Calculations on monoclinic FeGeMn$_4$ [C2/m] (wavelength: 633, thickness: 10) with DFT-r2SCAN yield a volume-normalized absorption cross-section of a small spherical particle in water, averaged over λ = 400–700 nm of 14.4 μm² per μm³, a volume-normalized absorption cross-section of a small spherical particle in water, averaged over λ = 700–1350 nm of 4.6 μm² per μm³ and a mean imaginary relative permittivity ε″ due to interband transitions in the 800–2500 nm range of 40.6.
With DFT-PBEsol, we obtain for trigonal CInNbV [P$\bar{3}$m1] (wavelength: 633, thickness: 10) a volume-normalized absorption cross-section of a small spherical particle in water, averaged over λ = 400–700 nm of 11.3 μm² per μm³, a volume-normalized absorption cross-section of a small spherical particle in water, averaged over λ = 700–1350 nm of 5.0 μm² per μm³ and a mean imaginary relative permittivity ε″ due to interband transitions in the 800–2500 nm range of 30.2.
With DFT-PBEsol, we obtain for tetragonal CSb$_2$Sc$_4$ [I4/mmm] (wavelength: 633, thickness: 10) a volume-normalized absorption cross-section of a small spherical particle in water, averaged over λ = 400–700 nm of 11.9 μm² per μm³, a volume-normalized absorption cross-section of a small spherical particle in water, averaged over λ = 700–1350 nm of 9.2 μm² per μm³ and a mean imaginary relative permittivity ε″ due to interband transitions in the 800–2500 nm range of 23.6.
With DFT-PBEsol, we obtain for Ag3TeSe4 [Cmmm] (wavelength: 633, thickness: 10) a volume-normalized absorption cross-section of a small spherical particle in water, averaged over λ = 400–700 nm of 21.3 μm² per μm³, a volume-normalized absorption cross-section of a small spherical particle in water, averaged over λ = 700–1350 nm of 3.4 μm² per μm³ and a mean imaginary relative permittivity ε″ due to interband transitions in the 800–2500 nm range of 47.4.
With DFT-r2SCAN, we obtain for SrInBi [Pnma] a volume-normalized absorption cross-section of a small spherical particle in water, averaged over λ = 400–700 nm of 11.6 μm² per μm³.
With DFT-r2SCAN, we obtain for orthorhombic Co$_2$CuGe$_2$ [Pnma] (wavelength: 633, thickness: 10) a volume-normalized absorption cross-section of a small spherical particle in water, averaged over λ = 400–700 nm of 15.5 μm² per μm³, a volume-normalized absorption cross-section of a small spherical particle in water, averaged over λ = 700–1350 nm of 5.0 μm² per μm³ and a mean imaginary relative permittivity ε″ due to interband transitions in the 800–2500 nm range of 41.0.
With DFT-PBEsol, we obtain for Sr5Sn3 [I4/mcm] (wavelength: 633, thickness: 10) a volume-normalized absorption cross-section of a small spherical particle in water, averaged over λ = 400–700 nm of 21.0 μm² per μm³, a volume-normalized absorption cross-section of a small spherical particle in water, averaged over λ = 700–1350 nm of 3.27 μm² per μm³ and a mean imaginary relative permittivity ε″ due to interband transitions in the 800–2500 nm range of 12.1.
With DFT-r2SCAN, we obtain for rhombohedral Al$_3$Fe$_8$ [R$\bar{3}$m] (wavelength: 633, thickness: 10) a volume-normalized absorption cross-section of a small spherical particle in water, averaged over λ = 400–700 nm of 17.6 μm² per μm³, a volume-normalized absorption cross-section of a small spherical particle in water, averaged over λ = 700–1350 nm of 6.53 μm² per μm³ and a mean imaginary relative permittivity ε″ due to interband transitions in the 800–2500 nm range of 16.9.
Calculations on orthorhombic BaBi$_2$O$_5$ [Cmcm] with DFT-r2SCAN yield a volume-normalized absorption cross-section of a small spherical particle in water, averaged over λ = 400–700 nm of 14.8 μm² per μm³.
With DFT-r2SCAN, we obtain for tetragonal Ir$_5$Sn$_7$ [P$\bar{4}$n2] (wavelength: 633, thickness: 10) a volume-normalized absorption cross-section of a small spherical particle in water, averaged over λ = 400–700 nm of 10.0 μm² per μm³, a volume-normalized absorption cross-section of a small spherical particle in water, averaged over λ = 700–1350 nm of 5.5 μm² per μm³ and a mean imaginary relative permittivity ε″ due to interband transitions in the 800–2500 nm range of 15.7.
With DFT-r2SCAN, we obtain for antiperovskite InNTi$_3$ a volume-normalized absorption cross-section of a small spherical particle in water, averaged over λ = 400–700 nm of 11.8 μm² per μm³.
Calculations on rhombohedral Sb$_{10}$Se$_3$ [R$\bar{3}$m] with DFT-r2SCAN yield a volume-normalized absorption cross-section of a small spherical particle in water, averaged over λ = 400–700 nm of 8.1 μm² per μm³.
With DFT-PBEsol, we obtain for hexagonal OSn$_3$Ti$_5$ [P6$_3$/mcm] (wavelength: 633, thickness: 10) a volume-normalized absorption cross-section of a small spherical particle in water, averaged over λ = 400–700 nm of 14.6 μm² per μm³, a volume-normalized absorption cross-section of a small spherical particle in water, averaged over λ = 700–1350 nm of 5.0 μm² per μm³ and a mean imaginary relative permittivity ε″ due to interband transitions in the 800–2500 nm range of 30.6.
Calculations on orthorhombic hafnium pentatelluride (HfTe$_5$) [Cmcm] with DFT-r2SCAN yield a volume-normalized absorption cross-section of a small spherical particle in water, averaged over λ = 400–700 nm of 17.3 μm² per μm³.
Calculations on CuNi3O6 [R3] with DFT-r2SCAN yield a volume-normalized absorption cross-section of a small spherical particle in water, averaged over λ = 400–700 nm of 18.3 μm² per μm³.
Calculations on rhombohedral C$_2$NbZr [R$\bar{3}$m] (wavelength: 633, thickness: 10) with DFT-PBEsol yield a volume-normalized absorption cross-section of a small spherical particle in water, averaged over λ = 400–700 nm of 10.2 μm² per μm³, a volume-normalized absorption cross-section of a small spherical particle in water, averaged over λ = 700–1350 nm of 11.8 μm² per μm³ and a mean imaginary relative permittivity ε″ due to interband transitions in the 800–2500 nm range of 17.3.
Calculations on cubic InN$_4$Ta$_3$ [Pm$\bar{3}$m] (wavelength: 633, thickness: 10) with DFT-PBEsol yield a volume-normalized absorption cross-section of a small spherical particle in water, averaged over λ = 400–700 nm of 36.8 μm² per μm³, a volume-normalized absorption cross-section of a small spherical particle in water, averaged over λ = 700–1350 nm of 1.03 μm² per μm³ and a mean imaginary relative permittivity ε″ due to interband transitions in the 800–2500 nm range of 44.6.
Calculations on orthorhombic CaNi$_4$O$_6$ [Cmcm] with DFT-r2SCAN yield a volume-normalized absorption cross-section of a small spherical particle in water, averaged over λ = 400–700 nm of 13.0 μm² per μm³.
Calculations on Ca3GeN [Pm-3m] (wavelength: 633, thickness: 10) with DFT-PBEsol yield a volume-normalized absorption cross-section of a small spherical particle in water, averaged over λ = 400–700 nm of 7.9 μm² per μm³, a volume-normalized absorption cross-section of a small spherical particle in water, averaged over λ = 700–1350 nm of 16.63 μm² per μm³ and a mean imaginary relative permittivity ε″ due to interband transitions in the 800–2500 nm range of 11.6.
Calculations on tetragonal NbO$_4$Ru [I4$_1$md] with DFT-r2SCAN yield a volume-normalized absorption cross-section of a small spherical particle in water, averaged over λ = 400–700 nm of 8.1 μm² per μm³.
Calculations on monoclinic BiInS$_2$ [P2$_1$/m] with r2SCAN+rVV10 yield a volume-normalized absorption cross-section of a small spherical particle in water, averaged over λ = 400–700 nm of 7.2 μm² per μm³.
Calculations on L10 MnGa [P4/mmm] (wavelength: 633, thickness: 10) with DFT-r2SCAN yield a volume-normalized absorption cross-section of a small spherical particle in water, averaged over λ = 400–700 nm of 16.6 μm² per μm³, a volume-normalized absorption cross-section of a small spherical particle in water, averaged over λ = 700–1350 nm of 7.3 μm² per μm³ and a mean imaginary relative permittivity ε″ due to interband transitions in the 800–2500 nm range of 15.3.
With DFT-r2SCAN, we obtain for monoclinic AlMn$_5$ [C2/m] (wavelength: 633, thickness: 10) a volume-normalized absorption cross-section of a small spherical particle in water, averaged over λ = 400–700 nm of 17.7 μm² per μm³, a volume-normalized absorption cross-section of a small spherical particle in water, averaged over λ = 700–1350 nm of 6.6 μm² per μm³ and a mean imaginary relative permittivity ε″ due to interband transitions in the 800–2500 nm range of 34.9.
Calculations on tetragonal Bi$_2$GaIn [I$\bar{4}$2d] with r2SCAN+rVV10 yield a volume-normalized absorption cross-section of a small spherical particle in water, averaged over λ = 400–700 nm of 10.8 μm² per μm³.